Simulation summary

1. N-incorporated SiO2 on the polar surfaces of 4H-SiC, Si atom (bonded to 4 C at 1.88 to 1.89 Å; 6.4 Å into the 4H-SiC from the interface at the C face (000-1) of 4H-SiC) in a stack: DFT-HSE06 (remark: one small model of the interface) intrinsic-atomic-orbital (IAO) charge of Si (ground state) 1.07 e
2. SiO2 on Si(001) (model 2), Si atom (bonded to 4 Si at 2.39 to 2.56 Å; 1.4 Å from the defect's centre; 1.0 Å into the Si from the interface) at an O vacancy (charge 0; 0.2 Å into the amorphous SiO2 from the interface) in a stack: DFT-HSE06 (remark: one small model of the interface) intrinsic-atomic-orbital (IAO) charge of Si (ground state) -0.07 e
3. coherent epitaxial GaP film on Si(001), Si atom (bonded to 2 P at 2.30 Å and 2 Si at 2.33 Å; at the interface) in a stack: DFT-HSE06 (remark: one small model of the interface) intrinsic-atomic-orbital (IAO) charge of Si (ground state) 0.24 e
4. HfO2/SiO2 on s-Si0.75Ge0.25(001) (pseudomorphic to Si), Si atom (bonded to 4 O at 1.60 to 1.64 Å; 3.0 Å into the amorphous SiO2 from the Si0.75Ge0.25/SiO2 interface at the channel's upper face) in a stack: DFT-HSE06 (remark: one small model of the interface; the alloy is an ordered stand-in) intrinsic-atomic-orbital (IAO) charge of Si (ground state) 1.82 e
5. Si(001)–Si4O5N2 interface, Si atom (bonded to 1 O at 1.64 Å and 3 Si at 2.31 to 2.36 Å; bonded to the added O; 2.1 Å into the Si from the interface) at interstitial O (charge 0; 0.9 Å into the Si from the interface) in a stack: DFT-HSE06 (remark: one small model of the interface) intrinsic-atomic-orbital (IAO) charge of Si (ground state) 0.55 e
6. amorphous SiO2 on β-Ga2O3(-201), Si atom (bonded to 4 O at 1.59 to 1.66 Å; 0.4 Å into the amorphous SiO2 from the interface) in a stack: DFT-HSE06 (remark: one small model of the interface) intrinsic-atomic-orbital (IAO) charge of Si (ground state) 1.81 e
7. a-ZrO2 on a-SiO2, Si atom (bonded to 4 O at 1.57 to 1.62 Å; 5.8 Å into the amorphous SiO2 from the interface) in a stack: DFT-HSE06 (remark: one small model of the interface) intrinsic-atomic-orbital (IAO) charge of Si (ground state) 1.84 e
8. model 2 of the SiO2/Si3N4 interface, Si atom (bonded to 1 H at 1.47 Å and 3 N at 1.76 to 1.79 Å; 2.4 Å into the amorphous Si3N4 from the interface) in a stack: DFT-HSE06 (remark: one small model of the interface) intrinsic-atomic-orbital (IAO) charge of Si (ground state) 1.25 e
9. amorphous Al2O3 on amorphous SiO2, Si atom (bonded to 3 O at 1.53 to 1.55 Å; 2.6 Å from the defect's centre; 5.2 Å into the amorphous SiO2 from the interface) at an O vacancy (charge +2; 5.9 Å into the amorphous SiO2 from the interface) in a stack: DFT-HSE06 (remark: one small model of the interface) intrinsic-atomic-orbital (IAO) charge of Si (ground state) 1.95 e
10. monoclinic HfO2(001) on amorphous SiO2, Si atom (bonded to 4 O at 1.60 to 1.65 Å; 3.5 Å from the defect's centre; 4.3 Å into the amorphous SiO2 from the interface) at interstitial H (charge +1; 6.7 Å into the amorphous SiO2 from the interface) in a stack: DFT-HSE06 (remark: one small model of the interface) intrinsic-atomic-orbital (IAO) charge of Si (ground state) 1.85 e
11. Si(001)–Si2N2O interface, Si atom (bonded to 2 O at 1.62 Å and 2 N at 1.73 to 1.78 Å; 4.2 Å into the amorphous Si2N2O from the interface) in a stack: DFT-HSE06 (remark: one small model of the interface) intrinsic-atomic-orbital (IAO) charge of Si (ground state) 1.64 e
12. Al2SiO5 on GaN(0001), Si atom (bonded to 4 O at 1.56 to 1.73 Å; 4.8 Å into the amorphous Al2SiO5 from the interface at the N face (000-1) of GaN) in a stack: DFT-HSE06 (remark: one small model of the interface) intrinsic-atomic-orbital (IAO) charge of Si (ground state) 1.78 e